First-principles data

r2SCAN gives an In atom (bonded to 6 O; 3.33 Å from the defect) at interstitial H (charge -1; as a hydroxyl; nearest metals Zn at 2.4 Å, Ga at 2.4 Å, Zn at 2.7 Å, In at 3.1 Å and In at 3.3 Å) in amorphous InGaZnO4 (remark: such values missed their lab check, which had only other elements; a learned potential made the glass; metals trap two of the electrons, and in HSE06 such forms are almost never as stable as charge +1; includes a lasting rearrangement of the glass) a ¹¹⁵In NMR quadrupolar coupling parameter C_Q of 89 MHz and an electric-field-gradient (EFG) asymmetry η of 0.46.